Computed values

Calculations on a beryllium-for-boron substitution neighboring a silicon-for-boron substitution in h-boron nitride (experimental lattice constants, q = 0) with DFT (r2SCAN) yield a Q_B (Bader, single atom at r = 3.3 Å from the defect centre) of 2.22 e, a mean Bader charge per atom for 4 B atoms lying 3.4 Å from the defect center of 2.22 e, a mean Bader charge per atom for 2 B atoms lying 3.8 Å from the defect center of 2.21 e and a Q_B (Bader, single atom at r = 3.9 Å from the defect centre) of 2.22 e.